Simulation summary

Task: estimate the DFT-r2SCAN result for ZnCu2Pd (I-4m2).
Answer: avg. Bader charge (Pd) -0.51 e, avg. Bader charge (Cu) 0.07 e and avg. Bader charge (Zn) 0.38 e